Simulation summary

optPBE-vdW gives 3R-silver indium oxide a shear modulus (VRH average) of 29.68 GPa, an E_VRH of 81.59 GPa, an elastic modulus C11 of 157.8 GPa, an elastic modulus C12 of 63.70 GPa and an elastic modulus C13 of 72.07 GPa.